Relaxed structures from a DFT study of an adatom of Pd on free-standing monolayer 1T-ZrS2

They can include metastable forms and reference structures, such as a clean host or a free molecule. Learned potentials proposed many of the starting structures, and made any amorphous part.

A slab (PdS72Zr36, charge +2, net moment 2 μB), relaxed in r2SCAN+rVV10:
109
Lattice="22.0701 0 0 -11.035 19.1132 0 0 0 19" pbc="T T F"
S 1.899 1.092 7.485
S 20.178 1.095 7.484
S 11.038 16.921 7.49
S 16.5 1.111 7.644
S 0.001 4.231 7.606
S 3.752 4.269 7.642
S 18.325 4.268 7.644
S -1.861 7.425 7.64
S 1.862 7.424 7.638
S 0 10.614 7.625
S -1.846 13.81 7.633
S 1.846 13.809 7.63
S 5.539 13.79 7.647
S -7.37 16.996 7.622
S 3.676 17.012 7.647
S 7.373 16.995 7.613
S 5.573 1.109 7.652
S 9.204 1.095 7.724
S 12.864 1.094 7.719
S 5.553 7.426 7.716
S 16.519 7.425 7.716
S -3.703 10.608 7.659
S 3.705 10.607 7.657
S 7.384 10.596 7.721
S 14.688 10.597 7.722
S 9.214 13.732 7.652
S 12.86 13.734 7.655
S -5.537 13.793 7.653
S -3.677 17.013 7.655
S -0.001 17.018 7.664
S 7.384 4.262 7.755
S 11.034 4.264 7.783
S 14.688 4.262 7.751
S 9.211 7.427 7.783
S 12.861 7.426 7.783
S 11.036 10.591 7.758
Zr 0.003 -0.002 8.652
Zr 3.76 0.037 8.979
Zr 18.311 0.036 8.969
Zr 1.912 3.237 8.965
Zr 20.161 3.234 8.972
Zr 0.002 6.39 9.049
Zr 9.187 15.838 8.977
Zr 12.882 15.84 8.982
Zr 11.036 0 9.145
Zr -3.687 6.403 9.121
Zr 3.691 6.404 9.12
Zr -5.516 9.557 9.139
Zr -1.836 9.565 9.066
Zr 1.836 9.566 9.064
Zr 5.518 9.556 9.139
Zr -7.334 12.718 9.134
Zr -3.669 12.741 9.075
Zr -0.001 12.742 9.062
Zr 3.669 12.739 9.072
Zr 7.334 12.716 9.131
Zr -5.5 15.918 9.066
Zr -1.833 15.922 9.078
Zr 1.833 15.919 9.074
Zr 5.5 15.917 9.056
Zr -3.644 19.109 9.136
Zr 3.645 19.107 9.125
Zr 5.559 3.211 9.176
Zr 9.209 3.192 9.216
Zr 12.864 3.193 9.211
Zr 16.513 3.21 9.172
Zr 7.37 6.378 9.212
Zr 11.037 6.372 9.246
Zr 14.704 6.379 9.21
Zr 9.197 9.544 9.216
Zr 12.876 9.544 9.216
Zr 11.035 12.694 9.183
S 0.003 2.083 10.418
S -9.238 18.078 10.423
S 9.231 18.075 10.419
S 3.623 2.096 10.481
S 18.447 2.091 10.479
S -1.82 5.265 10.487
S 1.822 5.264 10.484
S 0.002 8.481 10.502
S -1.831 11.682 10.509
S 1.835 11.681 10.507
S -7.388 14.903 10.501
S -3.688 14.872 10.516
S 0.003 14.858 10.513
S 3.692 14.873 10.51
S 7.387 14.904 10.495
S 11.034 14.929 10.489
S -5.566 18.063 10.5
S 5.568 18.061 10.489
S 7.338 2.1 10.611
S 11.037 2.096 10.631
S 14.734 2.098 10.604
S 5.484 5.309 10.605
S 16.588 5.305 10.603
S -3.65 8.5 10.552
S 3.652 8.5 10.552
S 7.33 8.51 10.63
S 14.742 8.508 10.629
S -5.497 11.698 10.56
S 5.498 11.699 10.558
S 9.182 11.71 10.612
S 12.889 11.709 10.613
S -1.845 18.027 10.563
S 1.85 18.027 10.558
S 9.184 5.304 10.666
S 12.889 5.302 10.664
S 11.036 8.508 10.667
Pd 22.063 0.004 11.516

A slab (PdS72Zr36, charge +2), relaxed in r2SCAN+rVV10:
109
Lattice="22.0701 0 0 -11.035 19.1132 0 0 0 19" pbc="T T F"
S 1.886 1.123 7.839
S 20.151 1.133 7.83
S 11.074 16.973 7.821
S 5.582 1.098 7.904
S 3.735 4.306 7.922
S 7.442 4.308 7.946
S 12.886 13.646 7.895
S 9.205 13.733 7.923
S 5.488 13.797 7.939
S 7.311 17.03 7.895
S 9.206 1.072 7.986
S 12.864 1.092 8.008
S 16.53 1.094 8
S 11.07 4.279 8.029
S 18.273 4.322 7.986
S 1.822 7.411 8.035
S 5.512 7.434 8.003
S 9.231 7.451 8.023
S -0.023 10.609 8.028
S 3.657 10.604 7.994
S 7.361 10.588 7.983
S 11.057 10.601 8.046
S -5.543 13.787 8.041
S -1.858 13.8 8.017
S 1.808 13.8 7.994
S -7.409 17.045 7.99
S -3.696 16.995 7.991
S -0.019 16.993 7.995
S 3.648 17.004 7.966
S 0.002 4.177 8.064
S 14.696 4.287 8.066
S -1.864 7.416 8.076
S 12.892 7.448 8.093
S 16.536 7.441 8.105
S -3.702 10.606 8.07
S 14.71 10.61 8.09
Zr 22.019 0.019 9.036
Zr 12.86 15.673 9.134
Zr 9.151 15.906 9.235
Zr 3.773 0.102 9.291
Zr 2.011 3.241 9.315
Zr 5.613 3.233 9.331
Zr 20.061 3.291 9.262
Zr 7.405 0.011 9.431
Zr 11.047 -0.001 9.43
Zr 18.378 0 9.427
Zr 9.225 3.202 9.431
Zr 7.377 6.393 9.444
Zr 1.827 9.559 9.444
Zr 5.518 9.58 9.425
Zr 3.655 12.743 9.413
Zr 7.322 12.747 9.363
Zr -5.525 15.945 9.417
Zr -1.847 15.932 9.436
Zr 1.826 15.928 9.428
Zr 5.496 15.924 9.361
Zr 3.666 19.109 9.411
Zr 12.85 3.188 9.496
Zr 16.462 3.185 9.473
Zr -0.005 6.374 9.484
Zr 3.712 6.426 9.479
Zr 11.04 6.381 9.506
Zr 9.181 9.539 9.466
Zr 12.862 9.549 9.547
Zr -1.835 9.567 9.481
Zr 16.547 9.554 9.533
Zr -7.314 12.688 9.54
Zr -0.005 12.748 9.465
Zr 10.972 12.677 9.485
Zr -3.667 12.758 9.464
Zr 14.693 6.383 9.572
Zr 18.354 6.425 9.567
S 11.067 14.948 10.718
S 9.252 17.963 10.711
S 7.363 2.144 10.838
S 3.812 2.184 10.767
S 5.516 11.701 10.845
S -7.474 14.945 10.804
S 3.693 14.876 10.838
S 7.381 14.89 10.764
S 5.539 18.044 10.837
S -5.581 18.103 10.819
S 11.019 2.112 10.897
S 14.697 2.095 10.911
S 18.366 2.166 10.884
S -1.842 5.226 10.883
S 1.857 5.226 10.864
S 5.545 5.302 10.853
S 9.182 5.306 10.899
S 0.007 8.475 10.914
S 3.679 8.504 10.896
S 7.342 8.51 10.89
S 11.003 8.504 10.948
S -1.843 11.693 10.913
S 1.842 11.683 10.881
S 9.15 11.712 10.883
S 12.844 11.714 10.936
S -3.717 14.904 10.881
S -0.012 14.881 10.881
S 1.838 18.05 10.868
S -1.853 18.061 10.877
S 12.85 5.298 10.963
S 16.541 5.291 10.964
S -3.669 8.512 10.976
S 14.708 8.513 10.99
S -5.51 11.708 10.963
S -9.38 18.76 10.997
S 0.708 1.553 11.121
Pd 20.509 1.266 11.179

A slab (PdS72Zr36, charge +2, net moment 2 μB), relaxed in r2SCAN+rVV10:
109
Lattice="22.0701 0 0 -11.035 19.1132 0 0 0 19" pbc="T T F"
S 1.824 1.051 7.722
S 5.515 1.077 7.736
S 9.197 1.077 7.732
S 12.878 1.077 7.736
S 16.568 1.052 7.721
S -0.017 4.24 7.722
S 18.41 4.24 7.721
S 3.706 4.263 7.717
S 14.688 4.263 7.718
S -1.839 7.423 7.725
S 1.851 7.424 7.736
S 16.543 7.423 7.737
S -3.679 10.613 7.716
S 0.002 10.613 7.715
S 3.691 10.612 7.733
S 14.702 10.612 7.734
S -5.523 13.806 7.716
S -1.839 13.804 7.71
S 1.845 13.806 7.715
S 5.532 13.8 7.736
S 9.197 13.774 7.718
S 12.861 13.8 7.737
S -7.365 16.995 7.725
S -3.682 16.994 7.715
S 0.004 16.994 7.714
S 3.688 16.995 7.723
S 7.356 17.008 7.721
S 11.038 17.009 7.721
S 20.232 1.062 7.764
S 7.358 4.256 7.76
S 11.036 4.256 7.76
S 5.525 7.429 7.76
S 9.197 7.434 7.776
S 12.869 7.429 7.76
S 7.365 10.615 7.76
S 11.029 10.615 7.76
Zr -1.84 3.224 9.146
Zr 1.91 3.226 9.083
Zr 16.484 3.226 9.084
Zr 9.197 15.848 9.083
Zr -1.839 15.923 9.15
Zr -11.002 19.094 9.147
Zr 7.324 19.094 9.143
Zr 5.55 3.181 9.209
Zr 9.197 3.188 9.191
Zr 12.844 3.181 9.21
Zr -3.683 6.396 9.168
Zr 0.006 6.397 9.167
Zr 3.691 6.402 9.209
Zr 7.364 6.375 9.221
Zr 11.03 6.375 9.221
Zr 14.704 6.401 9.21
Zr -5.512 9.569 9.157
Zr -1.839 9.566 9.155
Zr 1.835 9.569 9.156
Zr 5.52 9.556 9.191
Zr 9.197 9.551 9.221
Zr 12.873 9.556 9.192
Zr -7.343 12.741 9.157
Zr -3.673 12.745 9.151
Zr -0.004 12.745 9.15
Zr 3.666 12.741 9.156
Zr 7.337 12.718 9.21
Zr 11.056 12.718 9.21
Zr -9.177 15.911 9.168
Zr -5.509 15.924 9.155
Zr 1.832 15.924 9.153
Zr 5.499 15.911 9.166
Zr -7.332 19.106 9.167
Zr -3.669 19.104 9.156
Zr -0.008 19.104 9.156
Zr 3.654 19.106 9.166
S 3.654 2.13 10.594
S 7.358 2.108 10.628
S 11.035 2.107 10.627
S 14.739 2.129 10.594
S -1.838 5.292 10.612
S 1.833 5.285 10.594
S 5.51 5.305 10.639
S 9.197 5.299 10.649
S 12.884 5.304 10.639
S 16.561 5.285 10.595
S -3.674 8.494 10.604
S -0.003 8.494 10.603
S 3.665 8.504 10.628
S 7.348 8.501 10.649
S 11.045 8.5 10.649
S 14.728 8.504 10.629
S -5.511 11.684 10.598
S -1.838 11.681 10.593
S 1.835 11.684 10.597
S 5.503 11.688 10.628
S 9.197 11.691 10.639
S 12.89 11.688 10.628
S -7.356 14.87 10.604
S -3.677 14.866 10.592
S 0 14.866 10.592
S 3.678 14.87 10.602
S 7.375 14.885 10.594
S 11.018 14.885 10.595
S -5.52 18.05 10.603
S -1.838 18.046 10.597
S 1.843 18.049 10.602
S -9.21 18.061 10.612
S 5.534 18.061 10.61
S 0.096 2.18 10.683
S 18.301 2.176 10.683
S 9.196 17.945 10.683
Pd 20.237 1.064 11.29

A slab (PdS72Zr36), relaxed in r2SCAN+rVV10:
109
Lattice="22.0701 0 0 -11.035 19.1132 0 0 0 19" pbc="T T F"
S 5.5 1.05 7.727
S 9.197 1.048 7.701
S 12.893 1.048 7.725
S 3.666 4.24 7.718
S 7.349 4.238 7.685
S 11.043 4.238 7.683
S 14.727 4.241 7.716
S 1.82 7.424 7.726
S 5.505 7.431 7.685
S 9.196 7.433 7.667
S 12.887 7.432 7.683
S 16.574 7.425 7.725
S -3.67 10.618 7.722
S -0.007 10.617 7.722
S 3.667 10.626 7.7
S 7.353 10.631 7.683
S 11.041 10.631 7.683
S 14.727 10.626 7.701
S -5.514 13.812 7.722
S -1.839 13.805 7.719
S 1.838 13.812 7.722
S 5.516 13.828 7.725
S 9.197 13.819 7.716
S 12.878 13.827 7.725
S -3.683 16.985 7.723
S 0.006 16.985 7.722
S 1.798 1.035 7.801
S 16.595 1.036 7.799
S -0.043 4.225 7.8
S 18.437 4.224 7.799
S -1.837 7.419 7.757
S -7.367 16.998 7.758
S 3.692 16.997 7.757
S 7.355 17.04 7.799
S 11.038 17.041 7.799
S 20.232 1.062 7.869
Zr 9.197 3.188 9.119
Zr 12.873 3.184 9.149
Zr 7.358 6.372 9.109
Zr 11.035 6.372 9.108
Zr 5.52 9.556 9.118
Zr 9.197 9.557 9.108
Zr 12.874 9.555 9.118
Zr 3.682 0.007 9.204
Zr 7.359 -0.001 9.153
Zr 11.035 0 9.153
Zr 14.712 0.007 9.202
Zr 1.847 3.19 9.159
Zr 5.522 3.183 9.153
Zr 16.549 3.189 9.16
Zr 0.008 6.372 9.203
Zr 3.679 6.375 9.153
Zr 14.715 6.374 9.15
Zr 18.386 6.371 9.2
Zr -5.516 9.558 9.153
Zr -1.839 9.555 9.174
Zr 1.84 9.559 9.152
Zr -7.353 12.743 9.153
Zr -3.676 12.743 9.161
Zr 0 12.743 9.16
Zr 3.678 12.743 9.151
Zr 7.353 12.741 9.151
Zr 11.04 12.74 9.152
Zr -5.519 15.93 9.175
Zr -1.838 15.928 9.161
Zr 1.842 15.93 9.174
Zr 5.522 15.924 9.204
Zr 9.197 15.918 9.156
Zr 12.871 15.922 9.199
Zr -0.001 0.002 9.337
Zr 18.398 0.002 9.331
Zr -1.837 3.183 9.334
S 3.711 2.139 10.616
S 7.37 2.131 10.58
S 11.024 2.132 10.579
S 14.683 2.138 10.614
S 1.868 5.33 10.616
S 5.534 5.319 10.574
S 9.197 5.315 10.552
S 12.86 5.318 10.572
S 16.526 5.33 10.614
S -3.686 8.511 10.616
S 0.01 8.511 10.617
S 3.692 8.504 10.58
S 7.362 8.493 10.552
S 11.031 8.492 10.551
S 14.702 8.503 10.579
S -5.519 11.679 10.596
S -1.838 11.686 10.605
S 1.843 11.68 10.595
S 5.518 11.667 10.579
S 9.197 11.663 10.572
S 12.875 11.667 10.579
S 7.355 14.832 10.614
S 11.039 14.832 10.613
S -7.347 14.851 10.616
S -3.673 14.864 10.605
S -0.003 14.864 10.605
S 3.669 14.851 10.617
S -5.498 18.051 10.618
S -1.838 18.055 10.596
S 1.822 18.051 10.617
S -1.839 5.345 10.687
S -9.164 18.033 10.688
S 5.488 18.035 10.686
S 0.136 2.203 10.756
S 18.259 2.202 10.755
S 9.196 17.895 10.754
Pd 20.232 1.062 11.333

A slab (PdS72Zr36, charge +1, net moment 1 μB), relaxed in r2SCAN+rVV10:
109
Lattice="22.0701 0 0 -11.035 19.1132 0 0 0 19" pbc="T T F"
S 5.505 1.066 7.73
S 9.194 1.062 7.708
S 12.887 1.061 7.719
S 3.678 4.248 7.722
S 7.342 4.246 7.722
S 11.032 4.245 7.704
S 18.423 4.235 7.743
S 14.704 4.253 7.697
S -1.834 7.422 7.731
S 1.835 7.42 7.735
S 5.506 7.426 7.726
S 9.183 7.431 7.709
S 12.868 7.431 7.694
S 16.56 7.428 7.704
S -3.67 10.618 7.701
S 0.001 10.616 7.712
S 3.678 10.618 7.716
S 7.351 10.624 7.714
S 11.026 10.62 7.699
S 14.715 10.621 7.689
S -5.514 13.811 7.701
S -1.834 13.806 7.704
S 1.844 13.811 7.713
S 5.525 13.817 7.729
S 9.195 13.797 7.705
S 12.871 13.812 7.708
S -7.363 16.998 7.729
S -3.68 16.991 7.709
S 0.009 16.989 7.71
S 3.695 16.998 7.737
S 11.041 17.023 7.743
S 1.811 1.041 7.754
S 16.585 1.048 7.757
S 20.228 1.062 7.808
S -0.033 4.232 7.76
S 7.36 17.027 7.762
Zr 1.877 3.206 9.116
Zr 9.196 3.188 9.145
Zr 16.513 3.215 9.108
Zr 11.032 6.376 9.141
Zr 14.706 6.39 9.148
Zr -5.517 9.565 9.13
Zr 9.198 9.553 9.149
Zr 12.873 9.556 9.123
Zr -7.348 12.74 9.131
Zr -3.675 12.744 9.139
Zr -0.002 12.745 9.148
Zr 3.672 12.744 9.149
Zr -1.837 15.926 9.146
Zr 9.203 15.877 9.111
Zr -3.674 19.106 9.147
Zr -0.004 19.11 9.144
Zr 14.702 0.003 9.178
Zr -1.851 3.204 9.233
Zr 5.536 3.178 9.188
Zr 12.857 3.187 9.159
Zr -3.69 6.388 9.165
Zr 0 6.382 9.183
Zr 3.681 6.39 9.192
Zr 7.359 6.373 9.166
Zr -1.841 9.561 9.153
Zr 1.833 9.565 9.153
Zr 5.518 9.557 9.153
Zr 7.347 12.728 9.173
Zr 11.051 12.726 9.158
Zr -9.185 15.911 9.165
Zr -5.513 15.925 9.152
Zr 1.839 15.929 9.159
Zr 5.514 15.922 9.184
Zr -11.022 19.095 9.231
Zr -7.345 19.11 9.178
Zr 7.346 19.11 9.234
S 3.674 2.131 10.604
S 7.367 2.117 10.601
S 11.031 2.123 10.59
S 14.708 2.142 10.593
S -1.851 5.321 10.64
S 1.841 5.297 10.607
S 5.519 5.31 10.611
S 9.2 5.308 10.59
S 12.869 5.317 10.582
S 16.532 5.325 10.583
S -3.687 8.506 10.592
S -0.003 8.504 10.605
S 3.675 8.506 10.606
S 7.356 8.499 10.594
S 11.04 8.497 10.578
S 14.71 8.506 10.574
S -5.517 11.68 10.575
S -1.841 11.685 10.587
S 1.838 11.684 10.592
S 5.513 11.68 10.599
S 9.2 11.675 10.591
S 12.884 11.672 10.578
S 11.038 14.846 10.587
S -7.351 14.855 10.592
S -3.675 14.863 10.586
S -0.001 14.867 10.591
S 3.675 14.862 10.606
S 7.374 14.862 10.6
S -9.19 18.039 10.638
S -5.51 18.046 10.601
S -1.837 18.051 10.587
S 1.832 18.055 10.602
S 5.511 18.052 10.644
S 0.089 2.17 10.698
S 18.262 2.217 10.718
S 9.216 17.912 10.712
Pd 20.202 1.058 11.311

A slab (PdS72Zr36, charge +1, net moment 1 μB), relaxed in r2SCAN+rVV10:
109
Lattice="22.0701 0 0 -11.035 19.1132 0 0 0 19" pbc="T T F"
S 20.193 1.079 7.532
S 11.033 16.963 7.503
S 1.883 1.085 7.55
S 5.533 1.082 7.649
S 16.533 1.082 7.634
S 0.008 4.251 7.569
S 3.71 4.251 7.63
S 18.351 4.256 7.601
S -1.849 7.437 7.575
S 1.857 7.435 7.589
S 5.538 7.425 7.637
S 16.527 7.427 7.615
S -3.689 10.619 7.583
S 0.005 10.627 7.579
S 3.695 10.619 7.6
S 7.367 10.602 7.627
S 11.03 10.593 7.633
S 14.7 10.599 7.608
S -5.521 13.807 7.584
S -1.837 13.818 7.59
S 1.846 13.818 7.597
S 5.527 13.808 7.602
S 9.202 13.759 7.583
S 12.866 13.754 7.571
S -7.355 17.014 7.594
S -3.675 17.013 7.62
S 0.004 17.013 7.628
S 3.682 17.011 7.626
S 7.366 17.01 7.608
S 9.196 1.076 7.669
S 12.873 1.074 7.666
S 7.36 4.241 7.683
S 11.03 4.242 7.687
S 14.7 4.242 7.665
S 9.198 7.416 7.667
S 12.861 7.415 7.656
Zr 0.003 0.013 8.783
Zr 12.882 15.868 8.945
Zr 3.72 0.011 9.042
Zr 18.345 0.027 9.022
Zr -1.854 3.228 8.986
Zr 1.849 3.226 9.022
Zr -3.682 6.388 9.032
Zr -0.002 6.398 9.006
Zr -5.516 9.554 9.041
Zr -1.84 9.567 9.011
Zr 1.84 9.567 9.021
Zr -7.343 12.723 9.029
Zr -3.672 12.74 9.017
Zr 0.001 12.746 9.024
Zr 3.675 12.742 9.032
Zr -5.507 15.915 9.03
Zr -1.835 15.926 9.045
Zr 1.838 15.926 9.049
Zr 5.512 15.921 9.045
Zr 9.197 15.861 8.962
Zr 7.372 -0.002 9.097
Zr 11.034 0.002 9.1
Zr 14.695 0.001 9.097
Zr 5.525 3.198 9.126
Zr 9.198 3.189 9.134
Zr 12.87 3.191 9.126
Zr 16.541 3.206 9.103
Zr 3.681 6.387 9.058
Zr 7.359 6.372 9.112
Zr 11.035 6.368 9.122
Zr 14.71 6.375 9.092
Zr 9.196 9.543 9.09
Zr 12.876 9.543 9.077
Zr 5.516 9.553 9.063
Zr 7.344 12.721 9.051
Zr 11.039 12.705 9.065
S -0.022 2.18 10.444
S -1.834 5.317 10.45
S -7.376 14.864 10.442
S 11.042 14.888 10.436
S 3.634 2.108 10.498
S 14.728 2.119 10.544
S 18.432 2.119 10.476
S 1.82 5.318 10.47
S 5.494 5.322 10.538
S 16.575 5.325 10.516
S -3.666 8.505 10.469
S -0.004 8.499 10.454
S 3.663 8.507 10.489
S 7.345 8.508 10.529
S 11.039 8.506 10.537
S 14.727 8.507 10.512
S -5.511 11.687 10.471
S -1.839 11.682 10.459
S 1.837 11.684 10.467
S 5.512 11.69 10.491
S 9.195 11.691 10.505
S 12.885 11.69 10.495
S -3.687 14.859 10.473
S 0.001 14.859 10.481
S 3.689 14.865 10.484
S 7.385 14.872 10.459
S -9.206 17.983 10.454
S -5.54 18.036 10.496
S -1.842 18.031 10.523
S 1.845 18.035 10.524
S 9.216 18.015 10.458
S 5.547 18.051 10.494
S 7.345 2.111 10.556
S 11.037 2.111 10.559
S 9.19 5.314 10.564
S 12.885 5.316 10.554
Pd 11.041 19.077 11.497

A slab (PdS72Zr36, charge +2, net moment 2 μB), relaxed in HSE06:
109
Lattice="22.0655 0 0 -11.0328 19.1093 0 0 0 19" pbc="T T F"
S 1.871 1.098 7.537
S 16.52 1.098 7.537
S 20.228 1.062 7.488
S 0.048 4.256 7.538
S 18.343 4.256 7.538
S 7.372 16.942 7.537
S 11.019 16.942 7.537
S 5.534 1.099 7.629
S 9.195 1.094 7.642
S 12.856 1.099 7.628
S 3.735 4.28 7.628
S 14.655 4.28 7.627
S -1.838 7.433 7.58
S 1.88 7.428 7.629
S 16.51 7.428 7.629
S -3.687 10.612 7.598
S 0.011 10.612 7.597
S 3.706 10.601 7.642
S 14.684 10.601 7.643
S 9.196 13.736 7.628
S -5.525 13.795 7.597
S -1.838 13.802 7.592
S 1.849 13.795 7.596
S 5.541 13.769 7.628
S 12.849 13.769 7.629
S -7.353 16.986 7.579
S -3.676 16.998 7.597
S 0 16.998 7.596
S 3.678 16.986 7.578
S 7.36 4.268 7.702
S 11.03 4.268 7.702
S 5.538 7.425 7.702
S 9.195 7.432 7.738
S 12.853 7.426 7.703
S 7.373 10.603 7.702
S 11.018 10.603 7.703
Zr -1.838 3.247 8.822
Zr -10.979 19.08 8.822
Zr 7.304 19.08 8.822
Zr 1.953 3.251 8.953
Zr 16.437 3.251 8.951
Zr -3.682 6.403 9.01
Zr 0.007 6.403 9.01
Zr -5.51 9.57 9.042
Zr -1.837 9.568 9.017
Zr 1.835 9.57 9.042
Zr -7.339 12.737 9.042
Zr -3.671 12.743 9.026
Zr -0.004 12.743 9.025
Zr 3.664 12.737 9.041
Zr 9.195 15.795 8.952
Zr -9.167 15.904 9.01
Zr -5.505 15.919 9.016
Zr -1.838 15.919 9.025
Zr 1.83 15.919 9.015
Zr 5.493 15.904 9.009
Zr -7.323 19.099 9.01
Zr -3.666 19.098 9.041
Zr -0.009 19.098 9.041
Zr 3.648 19.099 9.009
Zr 5.564 3.179 9.134
Zr 9.195 3.189 9.117
Zr 12.826 3.179 9.133
Zr 3.696 6.414 9.134
Zr 14.694 6.414 9.134
Zr 5.52 9.554 9.117
Zr 12.87 9.554 9.118
Zr 7.327 12.703 9.133
Zr 11.063 12.703 9.134
Zr 7.364 6.375 9.174
Zr 11.026 6.375 9.174
Zr 9.195 9.547 9.174
S -0.035 2.103 10.409
S 18.426 2.103 10.409
S -1.838 5.248 10.386
S -9.245 18.079 10.386
S 5.57 18.079 10.385
S 9.195 18.091 10.409
S 3.631 2.116 10.461
S 7.356 2.091 10.535
S 11.035 2.091 10.535
S 14.76 2.116 10.46
S 1.809 5.271 10.461
S 16.581 5.271 10.461
S -3.663 8.479 10.46
S -0.011 8.479 10.459
S 3.65 8.51 10.536
S 14.74 8.509 10.536
S -5.504 11.685 10.474
S -1.837 11.674 10.456
S 1.83 11.685 10.473
S 5.489 11.696 10.535
S 12.901 11.696 10.536
S -7.36 14.882 10.459
S -3.68 14.866 10.455
S 0.005 14.866 10.455
S 3.685 14.882 10.458
S 7.373 14.909 10.46
S 11.017 14.91 10.461
S -5.534 18.045 10.459
S -1.837 18.036 10.473
S 1.859 18.045 10.458
S 5.498 5.297 10.564
S 9.195 5.288 10.587
S 12.893 5.297 10.564
S 7.338 8.504 10.587
S 11.052 8.504 10.588
S 9.195 11.702 10.564
Pd 20.228 1.062 11.512

A slab (PdS72Zr36, charge +2, net moment 2 μB), relaxed in HSE06:
109
Lattice="22.0655 0 0 -11.0328 19.1093 0 0 0 19" pbc="T T F"
S 1.911 1.103 7.449
S 20.154 1.103 7.449
S 11.032 16.902 7.448
S 5.579 1.113 7.63
S 16.487 1.113 7.632
S 0 4.23 7.607
S 3.753 4.275 7.631
S 18.312 4.275 7.631
S 0.001 10.613 7.648
S 9.207 13.721 7.633
S 12.858 13.72 7.631
S -1.841 13.802 7.647
S 1.843 13.803 7.648
S -7.37 16.995 7.606
S -3.672 17.005 7.649
S 7.37 16.994 7.608
S 9.205 1.091 7.709
S 12.863 1.091 7.711
S 7.384 4.263 7.736
S 14.683 4.263 7.737
S -1.857 7.426 7.651
S 1.858 7.426 7.651
S 5.547 7.426 7.712
S 16.519 7.426 7.712
S -3.696 10.605 7.669
S 3.697 10.606 7.67
S 7.376 10.594 7.713
S 11.033 10.584 7.739
S 14.69 10.593 7.712
S -5.53 13.786 7.65
S 5.531 13.787 7.653
S 0.001 17.007 7.668
S 3.674 17.005 7.652
S 11.034 4.263 7.765
S 9.208 7.424 7.766
S 12.859 7.424 7.766
Zr -0.001 -0.001 8.579
Zr 3.767 0.047 8.942
Zr 18.3 0.047 8.943
Zr 1.925 3.237 8.942
Zr 20.141 3.238 8.941
Zr 9.191 15.823 8.943
Zr 12.875 15.823 8.94
Zr -5.503 15.917 9.048
Zr 11.033 0.001 9.128
Zr -3.689 6.404 9.116
Zr 0.001 6.384 9.051
Zr 3.69 6.405 9.116
Zr -5.516 9.554 9.13
Zr -1.835 9.563 9.077
Zr 1.836 9.563 9.077
Zr 5.517 9.554 9.131
Zr -7.331 12.712 9.116
Zr -3.668 12.738 9.077
Zr 0 12.74 9.08
Zr 3.669 12.738 9.079
Zr 7.331 12.712 9.118
Zr -1.833 15.917 9.076
Zr 1.834 15.917 9.078
Zr 5.504 15.917 9.052
Zr -3.641 19.102 9.114
Zr 3.642 19.103 9.117
Zr 5.566 3.213 9.152
Zr 9.209 3.192 9.189
Zr 12.858 3.192 9.19
Zr 16.501 3.213 9.153
Zr 7.369 6.378 9.19
Zr 11.033 6.37 9.224
Zr 14.698 6.379 9.191
Zr 9.193 9.539 9.192
Zr 12.873 9.539 9.192
Zr 11.033 12.682 9.154
S -0.001 2.036 10.356
S 3.626 2.093 10.447
S 18.44 2.094 10.448
S 11.034 14.924 10.447
S -9.269 18.09 10.355
S 9.269 18.091 10.357
S -1.825 5.249 10.468
S 1.826 5.249 10.468
S -3.656 8.494 10.545
S 0.001 8.47 10.503
S 3.657 8.493 10.545
S -5.505 11.696 10.545
S -1.837 11.679 10.512
S 1.838 11.678 10.513
S 5.506 11.695 10.547
S -7.399 14.905 10.466
S -3.697 14.875 10.501
S 0 14.862 10.512
S 3.698 14.875 10.504
S 7.401 14.904 10.47
S -1.848 18.029 10.543
S 1.848 18.03 10.545
S -5.573 18.065 10.466
S 5.574 18.066 10.469
S 7.338 2.101 10.579
S 11.033 2.098 10.604
S 14.729 2.102 10.581
S 5.489 5.303 10.58
S 9.183 5.301 10.634
S 12.883 5.302 10.635
S 16.578 5.303 10.581
S 7.334 8.505 10.606
S 11.033 8.505 10.636
S 14.733 8.506 10.606
S 9.185 11.704 10.583
S 12.882 11.705 10.582
Pd 0 -0.001 11.552
